DFT results

When W2TeReO12 [Pmmm] is calculated with DFT-PBEsol, the mass per unit volume is 6.568 g/cm³, the mean NN distance is 1.888 Å, the length of lattice vector a is 3.802 Å, the unit-cell edge length b is 7.608 Å, the unit cell dimension c is 7.634 Å and the mean bond length between the Re site and its 6 nearest neighbours is 1.880 Å.